formula  case  method  remark  result
step HCOOH* → HCO* + OH* on the (10-15) surface of ruthenium precovered with 1.8 (Cp) per nm²  periodic surface cell of 1.69 square nanometres  optB88-vdW//rev-vdW-DF2  the same calculation in rev-vdW-DF2 missed its lab check on clean surfaces' barriers  forward activation barrier from the adsorbed reactant 0.40 eV; reverse activation barrier from the separately adsorbed products 1.41 eV
the reaction CH2CHCH2* → CH2CHCH* + H* on Si-terminated MnP-type RhSi(011) (axes b < a < c) precovered with 10.1 Si per nm²  1.58 nm² cell  rev-vdW-DF2  this method missed its lab check on clean surfaces' barriers; the surface itself rearranges; an adsorbed state may be short-lived; the search may have missed a lower arrangement of the layer  forward activation barrier from the adsorbed reactant 1.82 eV
CH3CH2I* → C2H5* + I* on Rh(111) with 2.5 Me-amd per nm²  1.57 nm² cell, Me-amd: N,N'-dimethylacetamidinate  RPBE//rev-vdW-DF2  the reactant is unbound in this method, so this means little  forward activation barrier from the adsorbed reactant 0.85 eV
decomposition of chemisorbed or physisorbed CH3F to surface-bound CH3 and F on Co/Si-terminated CoSi2(110)  -  rev-vdW-DF2  this method missed its lab check  forward activation barrier from the adsorbed reactant 0.85 eV; apparent activation energy relative to the gas-phase reactant 0.58 eV
the reaction PF* → F* + P* on Al-terminated Ni2Al3(10-11)  -  RPBE//rev-vdW-DF2  -  forward activation barrier from the adsorbed reactant 0.46 eV
*SiH2 → *SiH + *H over Pt(111)  -  optB88-vdW//rev-vdW-DF2  the same calculation in rev-vdW-DF2 missed its lab check; the saddle is mainly another motion than the bond's breaking  forward activation barrier from the adsorbed reactant 0.04 eV
dissociation C2H2* → CHC* + H* on the mixed Ru/Si-terminated RuSi(110) surface (CsCl structure) precovered with 9.3 SiCl per nm²  periodic surface cell of 0.97 square nanometres  r2SCAN+rVV10//rev-vdW-DF2  the same calculation in rev-vdW-DF2 missed its lab check on clean surfaces' barriers; the surface itself rearranges; the layer rearranges into a lower form than its reference; the layer has a lower arrangement that the search missed  forward activation barrier from the adsorbed reactant 1.51 eV
reaction SiH3N(CH3)2* → N(CH3)2* + SiH3* on Si-terminated C54-TiSi2(111) precovered with 10.3 Cl per nm²  periodic surface cell of 1.36 square nanometres  optB88-vdW//rev-vdW-DF2  the same calculation in rev-vdW-DF2 missed its lab check on clean surfaces' barriers; the surface itself rearranges; the layer rearranges into a lower form than its reference; it may split as it lands; the layer has a lower arrangement that the search missed; the barrier may be too high, as the path starts above the reactants' lowest state; counts from the reactant's rearranged layer; the top may be too high, as its layer is in a higher form than the reactant's; may include a further rebuilding of the surface; DFT didn't follow the whole path  forward activation barrier from the adsorbed reactant 2.68 eV